Simulation summary

compound & method & R_Hf–I (reacting bond in reactant 1) [Å] & MBO of the reacting Hf–I bond in reactant 1 & first reactant's Hirshfeld charge on hafnium [e] & r(H-O) for the reacting bond of reactant 2 [Å] & H–O Mayer bond order in the second reactant (reacting bond) \\
\hline
gas-phase proton-transfer reaction Hf(CH$_3$O)I$_3$ + CH$_3$OH → Hf(CH$_3$O)$_2$I$_2$ + HI & ωB97X-D3(BJ) & 2.67 & 1.15 & 0.52 & 0.96 & 0.98 \\